| Formula | Symmetry | Case | Method | Result |
|---|---|---|---|---|
| LuYO₃ | Cm, No. 8 | nitrogen incorporated on the oxygen sublattice (site 7 of 9), 1 of 18 replaced | DFT (r2SCAN) | total spin magnetic moment of the cell 1 μ_B; largest local magnetic moment (spin contribution) 0.670 μ_B |
| nickel diselenide | - | neutral antisite nickel on the selenium sublattice in a sheet, Se-rich environment, 36 atoms per supercell | DFT (PBEsol) | defect formation enthalpy ΔH_f 2.3 eV |